Formula; Space group; System; Theory; D(E) averaged from about 0.2 eV below to about 0.2 eV above EF [states/eV per atom]; Strain-induced change in total energy [meV/atom]; Shear stress [GPa]
ZrRuSi; P-62m; under +3.6% shear between [1-100] and [0001]; MS-B86bl; 0.449; 8.249; 4.621